Simulation summary

According to MACE-MPA-0 (machine-learned potential), monoclinic Bi$_6$Pt$_4$Sr (C2/c, #15) has a lowest zone-center optical phonon frequency (negative if imaginary) of 20.43 1/cm.
At the PET-OMat-S (machine-learned potential) level, Ni2CuSn2 (P3m1) shows a lowest zone-center optical phonon frequency (negative if imaginary) of 97.15 1/cm.
At the PET-OMAD-S (machine-learned potential) level, tetragonal CdPb$_4$Te$_5$ (I4/mmm, #139) shows a lowest zone-center optical phonon frequency (negative if imaginary) of -32.86 1/cm.
At the LDA level, trigonal Cd$_2$SrAs$_2$ (P-3m1, #164) shows a lowest zone-center optical phonon frequency (negative if imaginary) of 62.71 1/cm.
At the PET-MAD-S 1.6 (machine-learned potential) level, orthorhombic Pd$_5$Ir$_3$ (Cmmm, #65) shows a lowest zone-center optical phonon frequency (negative if imaginary) of 79.87 1/cm.
At the GGA-PBEsol level, hexagonal In$_5$PdY$_3$ (P-62m, #189) shows a lowest zone-center optical phonon frequency (negative if imaginary) of 70.55 1/cm.
At the GGA-PBEsol level, tetragonal Cu$_3$Au (P4/nmm, #129) shows a lowest zone-center optical phonon frequency (negative if imaginary) of 61.33 1/cm, a spectral reflectance at 589 nm of 69.56 %, a k (589 nm) of 3.440 and a k (193 nm) of 1.522.
According to PET-MAD-S 1.6 (machine-learned potential), NbZn2Ge (P4/mmm) has a lowest zone-center optical phonon frequency (negative if imaginary) of 105.9 1/cm.